DFT results

[HSE06 on r2SCAN geometries] a-InGaZnO4 at a low density of 5.24 g/cm³, In atom (neighbours O at 2.05, 2.08, 2.11, 2.24 and 2.26 Å; nearest metal In at 2.99 Å; 4.43 Å from the defect) at an O vacancy holding one H (charge 0; as H on metal; the missing O was bonded to 2 In and 2 Zn; nearest metals In at 1.8 Å, In at 2.2 Å, Zn at 2.3 Å, Zn at 2.5 Å and Ga at 4.0 Å) (remark: not checked against measurements; a learned potential made the glass; this method's Ga and In couplings were 30 to 70% too small in two measured radicals; the isotropic part lacks core polarization; this form is never the stable one in HSE06): ¹¹⁵In hyperfine tensor average (A_xx + A_yy + A_zz)/3 = 55.4 MHz, smallest-magnitude principal value of the ¹¹⁵In hyperfine tensor = 53.0 MHz, ¹¹⁵In HFCC (intermediate-magnitude principal component) = 53.4 MHz, ¹¹⁵In hyperfine interaction along the principal axis of strongest coupling = 59.7 MHz